Simulation summary

We ran DFT-r2SCAN on Fe dissolved in RuSi (ruthenium silicide) (space group Pm-3m) (chemical potentials bounded by the elemental phases or spontaneous vacancy formation, competing compounds not considered) (remark: this method missed its lab check) and found that its equilibrium activation energy of diffusion by Si vacancies, from its most stable site (Ru-rich) is 3.55 eV and its equilibrium activation energy of diffusion by Si vacancies, from its most stable site (Si-rich) is 4.35 eV.